Cs2SrCdAs2 (P-4m2, tetragonal) | PET-OMAD-S+D3(BJ) (machine-learned potential) | C44 8.42 GPa | Poisson's ratio νH in the Hill approximation 0.296 | isotropic aggregate VP 2.869 km s⁻¹ | transverse sound velocity vt of the polycrystalline aggregate 1.544 km s⁻¹ | ΘD (elastic) 161.6 K
Sn2Si2Ge3 (P1, triclinic), neutral Si vacancy (site 2 of 4), relative to the pure elements, supercell of 42 atoms | MACE-MPA-0 (machine-learned potential) | E_f 0.76 eV
ScHfZn2 (P4/mmm), neutral Zn-on-Hf antisite, 32-atom cell | optPBE-vdW | D(E) averaged from about 0.4 eV below to about 0.4 eV above EF 0.763 states/eV per atom
CoAg (P-3m1, trigonal) | DFT-r2SCAN | D(E) averaged from about 0.2 eV below to about 0.2 eV above EF 0.526 states/eV per atom | Fermi-surface average of vF 5.179 10⁵ m/s | spin polarisation in the vicinity of the Fermi level -48.84 % | max. atomic spin moment ms 2.026 Bohr magnetons
AgCu4 (I4/mmm), (110) surface, 3.8 Å film | DFT-r2SCAN (remark: doubtful) | D(E) averaged from about 0.2 eV below to about 0.2 eV above EF 0.399 states/eV per atom
Li2LaBiSe4 (P2/m, monoclinic) | DD-r2SCANH | computed largest energy gap near the Fermi level 2.226 eV | computed gap between the highest occupied and lowest unoccupied levels 2.226 eV
IrPtNi2Al4 (I4mm, tetragonal), (100) slab, 10.1 Å thick film | DFT-HSE06 (remark: doubtful: it includes the strain energy of another functional's geometry) | specific surface energy 1.64 J/m2
Ca2LaSbO6 (P2_1/c, monoclinic), (001) slab, 8.2 Å thick film | r2SCAN+D4 (remark: doubtful: the cells may differ in a second way, such as a distortion that only some of them made, so their differences needn't come from the stated change) | ionization energy 4.88 eV
Sc3RuCo2Ga3 (P31m, trigonal), neutral Ru on the Ga site, supercell of 27 atoms | r2SCAN+rVV10 | D(E) averaged from about 0.4 eV below to about 0.4 eV above EF 0.717 states/eV per atom | spin polarisation in the vicinity of the Fermi level -16.64 % | cell spin magnetic moment 4.809 Bohr magnetons | max. atomic spin moment ms 1.332 Bohr magnetons
LuYO4, (010)-cut slab, ~7 Å thick, indexed on the ordered crystal's axes, outermost Lu replaced by Dy | DFT-PBEsol | computed VBM–CBM gap 0.33 eV
ZnIn5Te8 (C2, monoclinic), neutral In vacancy (site 1 of 4), supercell of 28 atoms | DFT-HSE06 | D(E) averaged from about 0.4 eV below to about 0.4 eV above EF 0.242 states/eV per atom
Hf3Ti3VN7 (R3m, rhombohedral), Mo substituting for Hf (site 1 of 3), 16.7% Mo substitution | SOGGA11 | D(E) averaged from about 0.4 eV below to about 0.4 eV above EF 0.465 states/eV per atom